Computed values

HSE06-D3(BJ)//r2SCAN+rVV10 predicts that the reaction [C5H7O2]* + Mo(PhEt)2 → [C5H7O2]Mo(PhEt)* + PhEt (Mo(PhEt)2 = bis(ethylbenzene)molybdenum) at a full inhibitor layer of acetylacetone (enol) (bound by Hacac + NH2* → C5H7O2* + NH3; 3.4 per nm²), less one molecule per cell, on non-crystalline Si<sub>3</sub>N<sub>4</sub> with 4.3 surface NH<sub>2</sub> and 4.3 surface NH per square nanometer (1.16 nm² of surface per supercell) (remark: not checked against measurements; crowded by its periodic images; from a constrained structure, not a true saddle; its edge-sharing tetrahedra may be unusually reactive; one patch of a glass that a learned potential made; the slab has a lower form; the top may be a constrained point on the way into the layer) has a transition-state energy relative to the adsorbed state of 1.64 eV.
r2SCAN+rVV10 predicts that the reaction SiH3* + H* → SiH2* + H2(g) (elimination from an adsorbed fragment; the group's H leaves with the other site's H, and its Si atom bonds to that site) at neighbouring atoms of two dimers in one row (Ge-SiH3 and Ge-H) on otherwise H-terminated Si(001)-(2×1) (slab model with a 2.36 nm² lateral cell) (remark: not checked against measurements) has a ΔE‡ of 2.45 eV and a reverse barrier height with respect to the products in their adsorbed state of 1.43 eV.
RPBE//r2SCAN+rVV10 gives the reaction Cl* + H* → HCl(g) (recombinative desorption) at the two atoms of the upper terrace's last dimer (Si-Cl and Si-H) on otherwise H-terminated Si(001)-(2×1) with rebonded SB steps (slab model with a 4.73 nm² lateral cell) (remark: r2SCAN+rVV10 missed its lab check on barriers; a bare dimer is flat rather than buckled in some state) a ΔE‡ of 2.43 eV, a reverse barrier height with respect to the products in their adsorbed state of 0.01 eV and an overall reaction barrier, maximum energy rise from any state to a subsequent state, including product desorption of 2.50 eV.
rev-vdW-DF2//r2SCAN+rVV10 predicts that the etch step (*NH)2(*O)SiF + HCl(g) → (*NH)2SiClF + *OH (HCl breaking the Si-O back bond; NH in place of two of the site's O neighbours) on hydroxylated α-cristobalite SiO<sub>2</sub>(101) (4.9 OH/nm², single silanols) (simulation box with 1.63 nm² in-plane area) (remark: r2SCAN+rVV10 missed its lab check on barriers) has a ΔE‡ relative to the adsorbed reactants of 1.94 eV, a transition state energy E<sub>TS</sub> referenced to the free reactants of 1.46 eV and a reverse activation barrier of 1.08 eV.